Calculated properties

Crystal; Symmetry; Case; Theory; d_min(Ar–F), q = 0 [Å]; d_min(Ar–F), q = -2 [Å]; d_min(Ar–F), q = -4 [Å]
orthorhombic YF3; Pnma; interstitial Ar; r2SCAN; 2.62; 2.60; 2.63